Computed values

At the RPBE ΔSCF on r2SCAN+rVV10 geometries level, an F atom (bonded to C, and to Ti of the surface; one of 2 alike) of intact adsorbed CF2 on bare TiN(100) (coverage 0.86 per nm²) (remark: its lab check passed, but had no case like this) shows a BE(F 1s) relative to the Fermi edge with single-line experimental calibration of 686.28 eV.